{"formula": "BaCa7Mn15BeP16", "sg": "P3m1", "xc": "HSE06", "magnetic moment [μB/atom]": 0.12}
{"formula": "tetragonal Ba1 Os2 Si2", "sg": "I4/mmm, no. 139", "xc": "r²SCAN", "magnetic moment [μB/atom]": 0.00}
{"formula": "tetragonal Al5 Li2 Ta1", "sg": "P4/mmm, no. 123", "xc": "r²SCAN", "magnetic moment [μB/atom]": 0.00}
{"formula": "rhombohedral F14 Ni2 Zn3", "sg": "R-3, no. 148", "xc": "r2SCAN+rVV10", "magnetic moment [μB/atom]": 0.00}
{"formula": "monoclinic Se2 Sn1 Sr1", "sg": "P2_1/c, no. 14", "xc": "r2SCAN+rVV10", "magnetic moment [μB/atom]": 0.00}
{"formula": "rhombohedral Cr1 Hg3 O6", "sg": "R3m, no. 160", "xc": "r2SCAN+rVV10", "magnetic moment [μB/atom]": 0.00}
{"formula": "Sr2Pt(OH)2S2", "sg": "P21/c", "xc": "r²SCAN", "magnetic moment [μB/atom]": 0.00}
{"formula": "orthorhombic Mo1 O6 Po1 Zn1", "sg": "P2_12_12, no. 18", "xc": "HSE06", "magnetic moment [μB/atom]": 0.00}
{"formula": "monoclinic Er2 K3 O12 P3", "sg": "C2/c, no. 15", "xc": "r²SCAN", "remark": "4f moments left out", "magnetic moment [μB/atom]": 0.00}
{"formula": "CsNa5Lu10O18", "sg": "C2/m", "xc": "r²SCAN", "magnetic moment [μB/atom]": 0.00}
{"formula": "TlMo2O5", "sg": "C2/m", "xc": "r²SCAN", "magnetic moment [μB/atom]": 0.00}
{"formula": "Be2TiN2", "sg": "P-3m1", "xc": "r²SCAN", "magnetic moment [μB/atom]": 0.00}
{"formula": "triclinic Al1 As2 Ga1 O8", "sg": "P-1, no. 2", "xc": "r²SCAN", "magnetic moment [μB/atom]": 0.00}
{"formula": "tetragonal Ba1 La2 Mg1 Se5", "sg": "I4/mcm, no. 140", "xc": "HSE06", "magnetic moment [μB/atom]": 0.00}
{"formula": "Hf2TeS3", "sg": "P-3m1", "xc": "r2SCAN+rVV10", "magnetic moment [μB/atom]": 0.00}
{"formula": "orthorhombic Ga4 Zr1", "sg": "Cmmm, no. 65", "xc": "r²SCAN", "magnetic moment [μB/atom]": 0.00}